{"compound": "BaFe4O7", "space_group": "P63/m", "method": "r2SCAN+U", "pressure derivative of the band gap [meV/GPa]": -4.2, "computed bandgap volume deformation potential αV [eV]": 0.56, "computed volume deformation potential of the minimum direct band gap [eV]": 0.28, "volume dependence of the magnetic moment, ∂ln m/∂ln V": 0.12, "bulk modulus B [GPa]": 133}
{"compound": "ZnMg₂N₂", "space_group": "C2/m", "method": "DFT (r2SCAN)", "pressure derivative of the band gap [meV/GPa]": 19.3, "computed bandgap volume deformation potential αV [eV]": -1.80, "computed volume deformation potential of the minimum direct band gap [eV]": -1.46, "bulk modulus B [GPa]": 93.4}
{"compound": "RuGe₄P₄", "space_group": "P1", "method": "DFT (r2SCAN)", "pressure derivative of the band gap [meV/GPa]": 24.6, "computed bandgap volume deformation potential αV [eV]": -2.77, "computed volume deformation potential of the minimum direct band gap [eV]": -4.49, "bulk modulus B [GPa]": 113}
{"compound": "Ti₃K₅F₁₄", "space_group": "P4/mnc", "method": "r2SCAN+U", "pressure derivative of the band gap [meV/GPa]": -15.1, "computed bandgap volume deformation potential αV [eV]": 0.48, "computed volume deformation potential of the minimum direct band gap [eV]": 0.48, "volume dependence of the magnetic moment, ∂ln m/∂ln V": 0.01, "bulk modulus B [GPa]": 31.8}
{"compound": "Lu₂PbS₄", "space_group": "Pnma", "method": "DFT (r2SCAN)", "pressure derivative of the band gap [meV/GPa]": 31.7, "computed bandgap volume deformation potential αV [eV]": -2.01, "computed volume deformation potential of the minimum direct band gap [eV]": 1.37, "bulk modulus B [GPa]": 63.4}
{"compound": "HgMn(SeCN)4", "space_group": "I-4", "method": "DFT (r2SCAN)", "pressure derivative of the band gap [meV/GPa]": -183, "computed bandgap volume deformation potential αV [eV]": 1.23, "computed volume deformation potential of the minimum direct band gap [eV]": 0.95, "volume dependence of the magnetic moment, ∂ln m/∂ln V": 0.01, "bulk modulus B [GPa]": 6.7}
{"compound": "PtMgTeO₆", "space_group": "P4₂nm", "method": "DFT (r2SCAN)", "pressure derivative of the band gap [meV/GPa]": 31.5, "computed bandgap volume deformation potential αV [eV]": -6.22, "computed volume deformation potential of the minimum direct band gap [eV]": -6.22, "bulk modulus B [GPa]": 197}
{"compound": "NiZnF₆", "space_group": "R-3", "method": "r2SCAN+U", "pressure derivative of the band gap [meV/GPa]": 5.2, "computed bandgap volume deformation potential αV [eV]": -0.23, "computed volume deformation potential of the minimum direct band gap [eV]": -0.23, "bulk modulus B [GPa]": 43.9}